a-GaZnO (Ga:Zn = 1:5), O atom (bonded to 4 Zn; 3.43 Å from the defect) at interstitial H (charge +1; as a hydroxyl; nearest metals Zn at 2.4 Å, Zn at 2.4 Å, Zn at 2.5 Å, Zn at 2.5 Å and Zn at 2.7 Å) by r2SCAN meta-GGA (remark: not checked against measurements; a learned potential made the glass; without the cell's charged background, about 0.2 eV higher per unit of positive charge; with the core hole its sign may differ) => O 1s binding energy shift without final-state effects, relative to the O average in the defect-free film -0.11 eV, O 1s binding energy shift in the initial-state approximation, relative to the same atom without the defect 0.13 eV
polar orthorhombic (Pca21) HfO2 with La on 6.25% of the cation sites and compensating vacancies on 1.56% of the O sites, with the dopants filling adjacent cation planes in turn, normal to the polar phase's b axis, stress-free, Hf30La2O63 cell, uniform polarization reversal with the polar and spacer layers swapping roles by GGA-PBEsol (remark: not checked against measurements; another path to the same state is lower) => ΔE_sw (switching barrier) 91.5 meV per formula unit
diamond cubic Si (Fd-3m), Au on Si's site next to interstitial Fe, in its lowest form at each charge by HSE06 hybrid DFT (remark: the spin is unsure) => Ω_rel at q = 0 8.4 Å^3, lower bound over defect orientations of the formation energy change per unit tensile biaxial strain in the (001) plane, defect charge 0 -177 meV/%, upper bound over defect orientations of the formation energy change per unit tensile biaxial strain in the (001) plane, defect charge 0 -8 meV/%, lowest slope of formation energy vs. tensile strain among defect orientations, uniaxial stress along [110], charge 0 -92 meV/%, strain derivative of the defect formation energy for uniaxial stress along [110] (tensile strain positive), charge state 0, maximum over defect orientations 17 meV/%
Si dangling bond (backed by three O) near the interface of SiO2 on Si(001) under 1.5% biaxial compression, 3.6 Å into the amorphous SiO2 from interface 2, total charge 0, reaction: Si• + H2 → Si-H + H by RPBE (remark: one path at one site in one model; the same calculation in HSE06 missed its lab check) => barrier for the forward reaction 0.55 eV, energy of the transition state relative to the final state 0.00 eV, energy change of the reaction (products minus reactants) 0.55 eV
interstitial Ag atom in normal-density a-SiO2 generated by bond switching, in charge state 0, mean value across supercells by r2SCAN+rVV10 on r2SCAN geometries (remark: not checked against measurements; the glass is a bond-switching model; a lower path may be missing) => diffusion barrier for 10 Å of travel starting at the global-minimum site 0.66 eV
InGaZnO4 with an amorphous structure, Ga atom (bonded to 6 O; to 5 O without the defect; 3.49 Å from the defect) at an O vacancy with one H 3.5 Å away (charge -1; as H on metal; the missing O was bonded to 3 In and 1 Zn; the metals nearest to the vacant site are Zn at 1.5 Å, Zn at 1.7 Å, Zn at 1.8 Å, Zn at 2.4 Å and Zn at 3.2 Å) by LAK on r2SCAN geometries (remark: such values missed their lab check; a learned potential made the glass; metals trap two of the electrons, and in HSE06 such forms are almost never as stable as charge +1; includes a lasting rearrangement of the glass) => ⁷¹Ga quadrupole coupling constant (C_Q) 14.7 MHz
the gas-phase protolysis Pt(CH3O)2F4 + CH3OH → Pt(CH3O)3F3 + HF by ωB97X-D3(BJ) => newly formed Pt–O bond distance in product 1 1.94 Å, first-product Mayer bond order for the newly created Pt–O bond 0.80, q_Pt (Hirshfeld, product 1) 0.80 e, H-F distance (new bond, second product) 0.93 Å, Mayer bond order (MBO) of the newly formed H–F bond in the second product 0.97
CoSi (P213), randomly distributed C interstitials, 6.2 per 100 host sites, ferromagnetic initial configuration by GGA-PBEsol (remark: the interstitials may not be on their most stable site; a cell changed shape, which a film might not allow; not fully relaxed) => typical C–C NN distance 2.82 Å, typical interatomic distance from carbon to the closest cobalt atom 1.89 Å, typical interatomic distance from carbon to the closest silicon atom 1.89 Å, typical Co–Co NN distance 2.64 Å, typical interatomic distance from cobalt to the closest silicon atom 2.29 Å, typical Si–Si NN distance 2.65 Å